First-principles data

DD-r2SCANH run on SrMg2H6 (P4/mmm), P = 4 GPa finished: calculated band gap = 4.96 eV
HSEsol run on LiGaSeS (I212121), +1.5% (001) biaxial strain (remark: without LO-TO splitting) finished: highest zone-center phonon = 358 cm-1
HISS run on Cd6Se3TeS2 (P31m) finished: hole mass (harmonic mean over directions) = 0.348 m_e, shear modulus (Hill average) = 17.82 GPa, Young's modulus (Hill average) = 48.27 GPa, highest zone-centre vibration of the computed cell = 280.5 cm⁻¹, energy of mixing from Cd2SeTe and Cd2SeS in the P3m1 structure = -3.409 meV/atom, Poisson's ratio (Hill average) = 0.354
DFT-PBEsol run on SrLiCu2 (R-3m) finished: resistivity at 300 K = 10.7 μΩ cm
DFT-HSE06 run on ordered PbS0.2Se0.6Te0.2 (I4mm), -2.25% uniaxial strain parallel to [001] finished: calculated smallest direct gap = 0.668 eV, energy relative to the unstrained cell = 2.757 meV/atom, uniaxial stress, positive in tension = -1.473 GPa
DFT-PBEsol run on YCuSe2 (C2/m) finished: hole mass (harmonic mean over directions) = 0.340 m_e, shear modulus (Hill average) = 28.29 GPa, Young's modulus (Hill average) = 72.95 GPa, Poisson's ratio (Hill average) = 0.289, longitudinal speed of sound in a polycrystal = 4.049 km/s, transverse speed of sound in a polycrystal = 2.205 km/s
DFT (LDA) run on ordered ScTe0.5S0.5 (R3m), +2% (11-20) biaxial strain finished: volume = 20.1 Å³/atom
PET-MAD-S 1.6 (machine-learned potential) run on ZnAl2HfN4 (I-42m) finished: shear modulus (Hill average) = 84.65 GPa, Young's modulus (Hill average) = 219.2 GPa, elastic constant C11 = 235.2 GPa, elastic constant C12 = 144.6 GPa, elastic constant C13 = 144.2 GPa, elastic constant C33 = 272.4 GPa
DFT-HSE06 run on WNbCN (Pmma) finished: calculated band gap = 0.00 eV
DFT-r2SCAN run on GaAl2P3 (P31m) finished: lowest optical phonon at the zone centre (negative if imaginary) = 99.69 cm⁻¹, mean lattice thermal conductivity at 300 K = 42.59 W/(m K), lattice thermal conductivity across the c axis at 300 K = 44.25 W/(m K), lattice thermal conductivity along the c axis at 300 K = 39.28 W/(m K), mean lattice thermal conductivity at 300 K with a single isotope of each element = 43.48 W/(m K)
AM05 run on TiPdGe (P-62m) finished: density of states within about 0.2 eV of the Fermi level = 0.559 states/eV per atom
DFT (LDA) run on LiTaPtHg (F-43m) finished: electron effective mass = 2.31 m_e